Simulation summary

Q: What does HSE06 give for the (001) surface of CeAgSi2 (Cmcm, orthorhombic) (8.3-Å-thick slab)?
A: The calculated band gap is 0.00 eV.

Q: What does r2SCAN+SOC give for the (101) surface of TiNb2Ga4 (I4/mmm, tetragonal) (12.6-Å-thick slab)?
A: The calculated band gap is 0.00 eV.

Q: What does HISS+SOC give for the (100) surface of SrLaSi4 (I-4m2, tetragonal) (6.6-Å-thick slab)?
A: The calculated band gap is 0.00 eV.

Q: What does GW (G0W0@r2SCAN) give for a sheet of Sb4S2SeTe3 (Cm) (1 layer)?
A: The calculated band gap is 1.51 eV.